rev-vdW-DF2 run on the reaction CH2OH* → CHOH* + H* on Ru(10-15) finished: C-H distance in the transition state (breaking bond) = 1.61 Å, magnitude of the transition state's imaginary frequency (rigid slab) = 719 cm-1, net Bader charge on the adsorbate in the transition state = -0.25 e, zero-point correction to the forward barrier = -0.16 eV